| Formula | Symmetry | Case | Functional | Remark | Cell volume per atom [Å^3/atom] |
|---|---|---|---|---|---|
| GaB2N2P | I-4m2 | -1.5% biaxial strain in the (110) plane | SevenNet-0 (machine-learned potential) | doubtful: it relaxed to a cell whose proportions differ from the given one's by over 8% | 9.4 |
| AlBiPAs | P-4m2 | - | DFT (LDA) | - | 26.5 |
| Bi2Ga3CuSe2 | P-4m2 | - | vdW-DF3-opt1 | - | 26.6 |
| Y6PO12 | R-3 | - | DFT (PBEsol) | - | 12.6 |
| Sn2AgMgSr | I-4m2 | -3% uniaxial strain along [001] | AM05 | - | 25.7 |
| Ti4AlSnC2 | P-6m2 | - | DFT (LDA) | - | 13.8 |
| In3Sc5N8 | Immm | - | DFT (r2SCAN) | - | 11.9 |
| BiCaPb2Br2Cl | P4/mmm | - | DFT (LDA) | - | 32.6 |
| BiAlSe3 | R3m | - | rVV10 | - | 25.9 |
| TiAg5 | P4/mmm | - | DFT (r2SCAN) | doubtful: a missing or small moment may come from starting with too little spin, or none | 17.2 |
| SnGeO4 | P21/c | - | HISS | - | 9.5 |
| TlNa2PS4 | I-42m | - | r2SCAN+SOC | - | 24.9 |
| SnMgS3 | R-3 | - | r2SCAN+D3(BJ) | - | 20.8 |
| Ni4Mg3In5 | P-43m | - | DFT (PBEsol) | - | 18.8 |
| Zn2Cd4Te5Se | Cm | - | DFT (r2SCAN) | - | 31.8 |
| CuCd2Pt3 | P-3m1 | - | r2SCAN+SOC | - | 15.9 |